Calculated properties

At the r2SCAN+rVV10 level, Y4ZnTe3 (Cmmm) shows an electron occupation of the 4d subshell per yttrium atom of 2.3, an E_F-referenced center of mass of the occupied Y 4d partial DOS of -2.44 eV, an electron occupation of the 3d subshell per zinc atom of 9.9, an E_F-referenced center of mass of the occupied Zn 3d partial DOS of -6.99 eV, an electron occupation of the 5s subshell per tellurium atom of 1.6 and an E_F-referenced center of mass of the occupied Te 5s partial DOS of -12.44 eV. According to r²SCAN, Ni2Pd (Immm) has a V/N of 12.2 A^3/atom. According to r²SCAN, Ga1 Ge1 Sc1 (#63) has a reflectance at 450 nm of 56 %, a reflectance at 550 nm of 58 %, a reflectance at 633 nm of 57 % and a reflectance at 650 nm of 57 %. According to r2SCAN+SOC, Ca1 O6 Sc2 Ti1 (#146) has a band gap E_g including spin-orbit coupling (r2SCAN) of 3.91 eV.